{"formula": "scandium indium aluminum nitride Sc2InAl2N5", "sg": "I4/mmm", "xc": "PBEsol", "E_f [eV atom⁻¹]": -1.2}
{"formula": "ruthenium nickel silicide RuNi3Si4", "sg": "Pm", "xc": "SevenNet-l3i5 (machine-learned potential)", "E_f [eV atom⁻¹]": -0.5}
{"formula": "TiSnSrBaO6", "sg": "Pmm2", "xc": "LDA", "E_f [eV atom⁻¹]": -3.1}
{"formula": "NiCu2", "sg": "Fm-3m", "xc": "PBE", "E_f [eV atom⁻¹]": 0.4}
{"formula": "niobium tungsten sulfide NbW3S8", "sg": "P-6m2", "xc": "MACE-MPA-0 (machine-learned potential)", "remark": "doubtful: it includes the strain energy of another functional's geometry", "E_f [eV atom⁻¹]": -0.8}
{"formula": "scandium gallium oxide ScGa3O6", "sg": "Cm", "xc": "MACE-MPA-0 (machine-learned potential)", "E_f [eV atom⁻¹]": -2.4}
{"formula": "Ru-Co-Ni compound Ru2Co3Ni3", "sg": "P4mm", "xc": "MACE-MPA-0 (machine-learned potential)", "E_f [eV atom⁻¹]": 0.1}
{"formula": "MnCs4As2Cl12", "sg": "R-3m", "xc": "PBEsol", "E_f [eV atom⁻¹]": -1.4}
{"formula": "MnPS3", "sg": "C2/m", "xc": "MACE-MPA-0 (machine-learned potential)", "remark": "doubtful: it includes the strain energy of another functional's geometry", "E_f [eV atom⁻¹]": -0.4}
{"formula": "gallium aluminum arsenide GaAl2As3", "sg": "P-3m1", "xc": "PBE", "E_f [eV atom⁻¹]": -0.1}
{"formula": "zinc copper sulfide ZnCu3S4", "sg": "P4mm", "xc": "rev-vdW-DF2", "E_f [eV atom⁻¹]": -0.1}
{"formula": "Bi2P2Te3", "sg": "R-3m", "xc": "PBEsol", "E_f [eV atom⁻¹]": 0.1}
{"formula": "AsAlNP", "sg": "R3m", "xc": "PET-MAD-S 1.6 (machine-learned potential)", "E_f [eV atom⁻¹]": 0.1}
{"formula": "Mn-Zn compound MnZn3", "sg": "Pm-3m", "xc": "MACE-MPA-0 (machine-learned potential)", "remark": "not the ground state", "E_f [eV atom⁻¹]": 0.0}
{"formula": "Tb2MnCrC4", "sg": "Pmmn", "xc": "PBE", "E_f [eV atom⁻¹]": -0.2}
{"formula": "SnGeAs2", "sg": "I-42d", "xc": "PBE", "remark": "doubtful: it includes the strain energy of another functional's geometry", "E_f [eV atom⁻¹]": 0.2}
{"formula": "Ir-Ag compound IrAg", "sg": "Cmmm", "xc": "r2SCAN", "E_f [eV atom⁻¹]": 0.4}
{"formula": "silver copper oxide AgCu7O4", "sg": "R-3m", "xc": "PBE", "E_f [eV atom⁻¹]": -0.3}
{"formula": "strontium calcium zirconium oxide SrCaZr2O6", "sg": "P4/mmm", "xc": "PBEsol", "remark": "doubtful: it includes the strain energy of another functional's geometry", "E_f [eV atom⁻¹]": -3.3}
{"formula": "SnSi4", "sg": "R-3m", "xc": "PBE", "E_f [eV atom⁻¹]": 0.1}
{"formula": "La2FeP2Se", "sg": "P-6m2", "xc": "PBEsol", "E_f [eV atom⁻¹]": -0.7}
{"formula": "Co-Cu compound CoCu3", "sg": "Cmmm", "xc": "PW91", "remark": "doubtful: it includes the strain energy of another functional's geometry", "E_f [eV atom⁻¹]": 0.1}
{"formula": "Hg3S2Te", "sg": "I-4m2", "xc": "PET-OMAD-S (machine-learned potential)", "E_f [eV atom⁻¹]": -0.1}
{"formula": "Pt-Tl compound PtTl2", "sg": "I4/mcm", "xc": "LDA", "E_f [eV atom⁻¹]": -0.1}